| Crystal | Symmetry | Method | Direct optical absorption onset E_onset at 1 μm⁻¹ [eV] | Calculated absorption edge offset above Eg [eV] | Direct optical absorption onset E_onset at 10 μm⁻¹ [eV] | Absorption coefficient at 589 nm from direct transitions [per μm] | Ideal PCE at 0.5 μm absorber thickness (direct transitions only) [%] |
|---|---|---|---|---|---|---|---|
| barium platinum fluoride (BaPtF₆) | R-3m | r2SCAN shifted to the HSE06 gap | 5.02 | 0.22 | 7.16 | 0.00 | 0.0 |